Simulation summary

r²SCAN+U, with Gd³⁺ and U = 5 eV run on Gd3GaO6 (Cmc21), U: 5, valence: 3 finished: position of the highest filled 4f level by r2SCAN+U = -4.7 eV, position of the lowest empty 4f level by r2SCAN+U = 7.0 eV
r²SCAN+U, with Gd³⁺ and U = 5 eV run on lithium gadolinium phosphide Li3GdP2 (No. 164), U: 5, valence: 3 finished: position of the highest filled 4f level by r2SCAN+U = -8.0 eV, position of the lowest empty 4f level by r2SCAN+U = 3.7 eV
r²SCAN+U, with Pr³⁺ and U = 5 eV run on Ba2PrSbO6 (No. 148), U: 5, valence: 3, element: Pr finished: position of the highest filled 4f level by r2SCAN+U = -0.6 eV, position of the lowest empty 4f level by r2SCAN+U = 5.0 eV
r²SCAN+U, with Pr³⁺ and U = 5 eV run on calcium praseodymium telluride CaPr2Te4 (No. 122), U: 5, valence: 3 finished: position of the highest filled 4f level by r2SCAN+U = -4.6 eV, position of the lowest empty 4f level by r2SCAN+U = 1.5 eV
r²SCAN+U, with Gd³⁺ and U = 5 eV run on GdScO2 (R-3m), U: 5, valence: 3 finished: position of the highest filled 4f level by r2SCAN+U = -8.2 eV, position of the lowest empty 4f level by r2SCAN+U = 3.7 eV
r²SCAN+U, with Tb³⁺ and U = 5 eV run on Tb2CrSbO7 (Imma), U: 5, valence: 3 finished: position of the highest filled 4f level by r2SCAN+U = -2.5 eV, position of the lowest empty 4f level by r2SCAN+U = 3.7 eV